Crystal; Symmetry; Case; Method; Remark; Result
rutile (titania); -; substitutional Zr impurity at the Ti site (Zr_Ti); HSE06; this charge state isn't settled; "distance between Zr and its nearest neighbor O in the +2 charge state 1.97 angstrom; displacement of Zr from the lattice site in charge state +2 0.50 angstrom; distance between Zr and its nearest neighbor O in the 0 charge state 2.06 angstrom; displacement of Zr from the lattice site in charge state 0 0.01 angstrom"
α-Al2O3; R-3c; Zr on Al's site; DD-RSH-CAM; -; "distance between Zr and its nearest neighbor O in the +1 charge state 1.97 angstrom; displacement of Zr from the lattice site in charge state +1 0.14 angstrom; distance between Zr and its nearest neighbor O in the 0 charge state 1.99 angstrom; displacement of Zr from the lattice site in charge state 0 0.15 angstrom; distance between Zr and its nearest neighbor O in the -1 charge state 2.11 angstrom; displacement of Zr from the lattice site in charge state -1 0.15 angstrom"
macedonite (lead titanium oxide); -; substitutional Zr impurity at the Pb site (Zr_Pb); r2SCAN; -; "distance between Zr and its nearest neighbor O in the +2 charge state 2.17 angstrom; displacement of Zr from the lattice site in charge state +2 0.29 angstrom; distance between Zr and its nearest neighbor O in the +1 charge state 2.18 angstrom; displacement of Zr from the lattice site in charge state +1 0.27 angstrom"